Simulation summary

rubidium calcium tantalum oxide (RbCa2TaO5) (Immm) by PET-OMat-S (machine-learned potential) (remark: without LO-TO splitting) -> highest phonon wavenumber at q = 0 (without LO–TO splitting) 703 cm-1
ordered Sn0.125Ge0.25Si0.625 (P-42m), uniaxial strain ε = +2% along [001] by HSE06 hybrid DFT -> calculated lowest direct bandgap 0.758 eV
titanium zirconium nickel antimonide (Ti2ZrNi4Sb4) (I-42m), under +1.5% shear between [100] and [001] by HSE06 hybrid DFT -> calculated VBM–CBM gap 0.95 eV
SrCo2P2 (P3221), on the lattice of SrIr2P2 by r2SCAN meta-GGA (remark: doubtful: the gap is so narrow that the bands may be crossed or inverted) -> calculated VBM–CBM gap 0.09 eV
ordered Sc0.5Al0.5N (P-4m2) by evGW0@r2SCAN -> calculated VBM–CBM gap 3.52 eV
BaAsF (Cmcm), +2% biaxial strain in the (001) plane by r2SCAN+SOC -> calculated VBM–CBM gap 0.00 eV
indium gallium scandium phosphide (InGaScP3) (P63mc), cell parameters taken from InGaAlP3 by r2SCAN meta-GGA -> calculated lowest direct bandgap 1.495 eV
Cu3In intermetallic (P63/mmc) by LAK -> density of states within about 0.2 eV of the Fermi energy 0.294 states/eV per atom
Ga2AsN (Cm) by HSE06 hybrid DFT -> formation energy per atom -0.30 eV per atom
CsK4CuO2Se (P4/mmm), uniaxial strain ε = +0.75% along [001] by DFT (PBEsol) (remark: doubtful) -> static dielectric constant 9.2
stannite-type Cu2CdSiTe4, (110) biaxial strain, ε = +3% by GW (G0W0@HSE06) -> calculated lowest direct bandgap 0.958 eV
potassium tantalum telluride (K3TaTe4) (I-43m) by SCAN+rVV10 -> calculated VBM–CBM gap 1.43 eV